DFT results

Task: estimate the r²SCAN+rVV10 result for the Pr(0001)/Si2N2O(010) interface (remark: this method failed a lab check: work of separation).
Answer: work of separation 2.71 J/m²

Q: What does r²SCAN+rVV10 with HSE06 band edges give for Pbam Bi2Al4O9(010) on P21/m TiS3(10-1), fit 2?
A: The valence offset (film less substrate) is -0.928 eV and the conduction offset (film less substrate) is 1.85 eV.

Task: estimate the r²SCAN+rVV10 with HSE06 band edges result for GaAs(100) covered by LaTe(100) (remark: this method failed a lab check: a barrier's change between two metals on one substrate).
Answer: electron barrier 0.597 eV and hole barrier 0.709 eV

Task: estimate the r²SCAN+rVV10 result for the GdAlO3(001)/Rb3AuO(110) interface.
Answer: work of separation 0.987 J/m², shortest distance across 2.14 Å and interface dipole 4.08 eV

Task: estimate the r²SCAN+rVV10 result for the Li(111)/ScPt3(111) interface.
Answer: work of separation 2.68 J/m², shortest distance across 2.53 Å and contact potential -2.04 eV

In the lab, Ag on Al2O3 shows a work of adhesion of 0.435 J/m² (polycrystal, sintered at 700 C in H2).
Task: estimate the r²SCAN+rVV10 result for Ag(111) on Al2O3(100) (β-gallia structure) (remark: this method failed a lab check: a work of adhesion's change between two substrates).
Answer: work of separation 0.510 J/m², work of adhesion (at most twice the metal's surface energy) 0.512 J/m² and contact angle 126 degrees

Q: What does r²SCAN+rVV10 give for the rhombohedral MoS2(0001)/ScCl3(0001) interface?
A: The work of separation is 0.225 J/m², the shortest distance across is 3.45 Å and the interface dipole is 0.0776 eV.

Task: estimate the r²SCAN+rVV10 result for the LaS(100)/Nb4AlC3(0001) interface.
Answer: work of separation 1.89 J/m², shortest distance across 2.70 Å and contact potential -2.58 eV